α-cristobalite SiO2(101) with 4.9 NH2 per nm², etch step (*O)3SiF + HF(g) → (*O)2SiF2 + *OH (HF breaking the Si-O back bond, with a neighbouring group of the surface as the proton's relay), 1.63 nm² cell | transition-state theory on RPBE//r²SCAN+rVV10 (remark: r2SCAN+rVV10 missed its lab check on barriers; the surface is metastable, as it has a lower form) | common logarithm of the rate in s⁻¹ per empty site for crossing the barrier from the gas at 1 Torr and 25 °C -13.8 | common logarithm of the rate in s⁻¹ per empty site for crossing the barrier from the gas at 1 Torr and 250 °C -7.0 | common logarithm of the rate in s⁻¹ per empty site for crossing the barrier from the gas at 1 Torr and 600 °C -3.3 | base-10 logarithm of the first-order rate constant in s⁻¹ for reaction of the adsorbed reactant at 25 °C -10.3 | base-10 logarithm of the first-order rate constant in s⁻¹ for reaction of the adsorbed reactant at 250 °C -0.6 | base-10 logarithm of the first-order rate constant in s⁻¹ for reaction of the adsorbed reactant at 600 °C 4.5